Computed values

4H-SiC (space group P63mc), Ga on Si's site next to interstitial C, 4H polytype, charge -1, on the Si site with 4 C at 1.88 to 1.89 Å and the C site with 4 Si at 1.88 to 1.90 Å by r2SCAN meta-GGA (remark: such values missed their lab check; the frozen core may make Si's shifts 10 to 20% too large) -> initial-state Si 2p core-level binding energy shift relative to the pristine crystal for an atom 3.9 Å from the defect center (higher value of 2 inequivalent site types at that distance) -0.33 eV